Computed values

4H-SiC [P63mc], C on Si's site next to interstitial C, 4H polytype, charge +2, Cs symmetry by DFT (r2SCAN) → shortest C–C bond length at the defect 1.401 Å, net μ_spin 0 μ_B